Computed values

Task: estimate the r2SCAN + transition-state theory result for interstitial H in amorphous In2O3 (in cells of 150 atoms) (averaged across sites) (remark: a learned potential made the glass; not checked against measurements).
Answer: log10 proton-transfer rate constant (s⁻¹) at 100 °C, O–H···O → O···H–O, lowest-barrier hop, q = +1 4.1, log10 proton-transfer rate constant (s⁻¹) at 250 °C, O–H···O → O···H–O, lowest-barrier hop, q = +1 6.6 and log10 proton-transfer rate constant (s⁻¹) at 400 °C, O–H···O → O···H–O, lowest-barrier hop, q = +1 8.0